ordered Ga0.25Al0.75P (space group P-43m, no. 215), Sr substitutional on Ga, atomically ordered alloy by r2SCAN with HSE06 band edges (remark: this method missed its lab check on levels) → zero-phonon line energy E_ZPL for capture of an electron by the defect with charge 0 1.55 eV, Franck–Condon shift for electron capture at charge 0 0.26 eV, average phonon energy for electron capture in charge state 0 25 meV, classical electron capture barrier ΔEb (initial charge 0) 1.58 eV, PL FWHM (300 K, electron capture, initial charge 0) 0.29 eV